Simulation summary

Within MS-B86bl, Mg$_2$Pd$_3$Zn intermetallic (space group P4/mmm) is found to have a density of states within about 0.2 eV of the Fermi level of 0.266 states/eV per atom.
Zn$_5$Pb intermetallic (space group R32) was studied in hybrid DFT (HSE06), where its density of states within about 0.2 eV of the Fermi level equals 0.199 states/eV per atom.
Ti$_3$AsN (space group P6$_3$/mmc) was studied in AM05, where its density of states within about 0.2 eV of the Fermi level equals 1.153 states/eV per atom.
Within OFR2, V$_5$Mo intermetallic (space group C2/m) is found to have a density of states within about 0.2 eV of the Fermi level of 1.449 states/eV per atom.